## α-cristobalite SiO2(101) surface with 4.9 single silanol groups per nm², band of the bend of OH bonded to Si (the lower in wavenumber of 2 such; one mode per cell) at the reacting site before the step O-H* + Si(nPr)(OMe)3 → O-Si(nPr)(OMe)2* + MeOH, lateral cell size 1.6 nm²
r2SCAN+rVV10 results
remark: not checked against measurements
infrared intensity (per cell, field normal to the surface): 11 km/mol

## otherwise H-covered Si(001)-2×1, band of the rock of SiH3 bonded to Ge (2 modes per cell) at the reacting site after the step SiH4(g) → SiH3* + H* (at the two atoms of one dimer (bare Si and bare Ge)), 2.4 nm² cell
DFT (PBEsol) results
remark: not checked against measurements; the product may have lower forms; rough, from few k-points
infrared intensity (per cell, summed over both in-plane directions): 23 km/mol